Simulation summary

anisotropic Eliashberg theory in r2SCAN predicts that Pd₅Ge [C2/m, No. 12] has an anisotropic Eliashberg T_c (r2SCAN) of 0.0 K.
anisotropic Eliashberg theory in r2SCAN gives RuLiGe [Cmcm, No. 63] an anisotropic Eliashberg T_c (r2SCAN) of 0.0 K.
anisotropic Eliashberg theory in r2SCAN predicts that Cr₅B₃ [I4/mcm, No. 140] has an anisotropic Eliashberg T_c (r2SCAN) of 4.2 K.
anisotropic Eliashberg theory in r2SCAN gives Ti₄GeN₃ [P6₃/mmc, No. 194] an anisotropic Eliashberg T_c (r2SCAN) of 3.9 K.